* Co<sub>2</sub>FeSi (space group Fm-3m), -1.2% uniaxial strain along [001]: DFT-r2SCAN (remark: without LO-TO splitting) top zone-centre optical mode 336 cm-1
* ordered CuGaSe<sub>0.5</sub>Te<sub>1.5</sub> (space group C2), -3.6% biaxial strain in the (001) plane, other dimensions held: DFT-PBEsol lowest optical-branch frequency at the BZ center (negative for an imaginary mode) 46.94 cm-1
* NbTiS<sub>3</sub>Te (space group P3m1): HSE06+D3(BJ) average volume per atom 19.6 Å^3/atom
* niobium gallium carbide MAX phase: DFT-PBEsol DOS within ~0.2 eV of E<sub>F</sub> 0.428 states/eV per atom, total energy with respect to the R3m structure -2.56 meV atom⁻¹
* KRbSnCl<sub>6</sub> (space group P3m1): DFT-PBEsol (remark: doubtful: the cell and its end members may not have kept one structure) enthalpy of mixing ΔH<sub>mix</sub> from the P-3m1 end members Rb<sub>2</sub>SnCl<sub>6</sub> and K<sub>2</sub>SnCl<sub>6</sub> -0.016 meV atom⁻¹
* tungsten oxytetrachloride (space group I4), +0.5% biaxial strain in the (001) plane: r²SCAN+rVV10 out-of-plane strain ε<sub>⊥</sub> for the (001) orientation -0.118 %
* Hg<sub>2</sub>ZnSe<sub>3</sub> (space group P3m1), at 2 GPa: DFT-r2SCAN (remark: without LO-TO splitting) top zone-centre optical mode 224 cm-1
* SrP3 (space group C2/m): sX-LDA calculated minimum direct band gap 1.158 eV